A neutral Ga vacancy in GaS (space group R-3m) (under +2.4% of biaxial strain in the (0001) plane, 64-atom cell) was studied in PBE+D3(BJ), where its mean outward NN displacement Δr around the defect equals -0.596 Å and its maximum atomic displacement in the host lattice equals 1.203 Å.
A phosphorus-for-sulfur substitution in rhombohedral ordered Li₂S₀.₅Se₀.₅ (space group R3̄m, #166) (site fraction 1/4) was studied in r2SCAN meta-GGA, where its net μ_spin per cell equals 1 μ_B and its maximum local spin moment equals 0.254 μ_B.
Within r2SCAN meta-GGA, an oxygen-for-nitrogen substitution (site 2 of 7) in rhombohedral Al₂Sc₂Y₃N₇ (space group R3m, #160) (site fraction 1/21) (remark: doubtful) is found to have an energy of substitution of -2.9 eV.
Within MACE-MPA-0 (machine-learned potential), cubic Cu₃Co (space group Pm3̄m, #221) is found to have a Voigt–Reuss–Hill shear modulus of 56.54 GPa, a VRH-averaged elastic modulus E of 149.6 GPa, a maximum zone-centre phonon frequency ω_max of the modelled cell of 238.9 cm-1, an alloy formation energy referenced to the Fm3̄m phases of cobalt and copper of 154.9 meV atom⁻¹, a Poisson's ratio ν_H in the Hill approximation of 0.323 and a polycrystalline longitudinal elastic wave velocity v_l of 4.948 km/s.
La2Au6SnSiAl2 (space group C2/m) was studied in DFT-LDA (remark: doubtful: it includes the strain energy of another functional's geometry), where its ΔE_mix vs. P2/m LaAu₃SiAl and P2/m LaAu₃SnAl equals 13.59 meV atom⁻¹.
The (001) surface of Fe4Ni (space group I4/mmm) (14.2 Å film) was studied in revPBE, where its WF equals 3.2 eV.
A bismuth-for-selenium substitution (site 4 of 10) in triclinic HgZn₃Cd₈S₂Se₁₀ (space group P1, #1) (site fraction 1/10) was studied in AM05 (remark: doubtful), where its net μ_spin per cell equals 0.110 μ_B and its maximum local spin moment equals 0.030 μ_B.
The (11-20) surface of PbSnTe2 (space group R-3m) (9.2 Å film) was studied in DFT (PBE), where its electron affinity equals 3.9 eV.
O substituting for N (next to 3 Si and 1 Zn) in ZnSiN2 (space group R3m) (1 in 14) was studied in DFT (PBEsol), where its calculated HOMO-LUMO energy gap ΔE_HL equals 0.000 eV and its calculated maximum gap around the Fermi energy equals 0.287 eV.
Within r2SCAN meta-GGA, A15 Ti3Ir (space group Pm-3n) is found to have an electronic DOS in a window of about ±0.4 eV centered on the Fermi energy of 1.232 states/eV per atom.
The (111) face of purple plague (gold dialuminide) (space group Fm3̄m, #225) (10.4-Å-thick slab) was studied in r2SCAN meta-GGA, where its mean nearest-neighbour distance equals 2.566 Å, its slab thickness between the outermost nuclei equals 8.177 Å and its shortest interatomic distance d_min equals 2.541 Å.
The (001) surface of MnP-type PtGe (space group Pnma) (6.1 Å film) was studied in DFT-LDA (remark: doubtful: it includes the strain energy of another functional's geometry), where its surface energy per unit area equals 1.4 J m-2.
A bromine-for-selenium substitution (10-fold site) in orthorhombic Y₂Se₂HI (space group Pmm2, #25) (site fraction 1/8) was studied in SevenNet-l3i5 (machine-learned potential) (remark: doubtful: it relaxed to a cell whose proportions differ from the given one's by over 8%), where its energy of substitution equals 0.5 eV.
An isolated sheet of 1T-tantalum disulphide (space group P3̄m1, #164) (4 monolayers) was studied in optB88-vdW, where its cleavage energy E_cl equals 0.5 J m-2.
An isolated sheet of rhombohedral In₂Te₃ (indium sesquitelluride) (space group R3̄m, #166) (3 monolayers) was studied in r2SCAN+rVV10, where its WF equals 5.4 eV.
Within PET-MAD-S 1.6+D3(BJ) (machine-learned potential), the (11-20) surface of AgCuClBr (space group P3m1) (6.0 Å film) is found to have a surface energy per unit area of 0.2 J m-2.
rhombohedral ordered ZnS₀.₆Se₀.₄(112̄0) surface (space group R3m, #160) (3.9-Å-thick slab) was studied in r2SCAN meta-GGA (remark: doubtful: it includes the strain energy of another functional's geometry), where its surface energy per unit area equals 0.4 J m-2.
Within r2SCAN meta-GGA, an isolated sheet of W₃SeS₅ (remark: doubtful: the cell and its end members may not have kept one structure) is found to have a mixing energy relative to isostructural WS₂ and WSe₂ sheets of 0.363 meV atom⁻¹.
Within DFT-LDA, Li3AuH4O4 (space group Cm) (remark: doubtful: it includes the strain energy of another functional's geometry) is found to have a heat of formation of -1.4 eV/atom.
Within rev-vdW-DF2, orthorhombic ordered W₀.₅Mo₀.₅N (space group Imm2, #44) is found to have an electronic DOS in a window of about ±0.2 eV centered on the Fermi energy of 0.521 states/eV per atom.
B1 silver monochloride(001) surface (16.6-Å-thick slab) was studied in PBE0@PBE, where its electron affinity equals 3.8 eV. Experimentally, AgCl (Fm-3m) has an electron affinity of 3 eV.
rhombohedral GaIn₄As₄Sb (space group R3m, #160) was studied in DFT (PBEsol), where its V/N equals 28 Å3/atom.
chalcopyrite zinc tin diarsenide(110) surface (6.2-Å-thick slab) was studied in WC, where its electron affinity equals 4.8 eV.
A (101̄1)-oriented film of ordered Mg₀.₇₅Cd₀.₂₅ (with a thickness of about 7 Å) was studied in revPBE, where its WF equals 3.2 eV.